compound; symmetry; case; theory; harmonic mean of the directional hole effective masses [m_e]
ordered Ge0.25Si0.75; P3m1, #156; (0001) biaxial strain, ε = -0.8%; WC; 0.206
ordered Ga0.5Al0.5N; R3m, #160; (0001) biaxial strain, ε = -0.8%; PBE; 0.506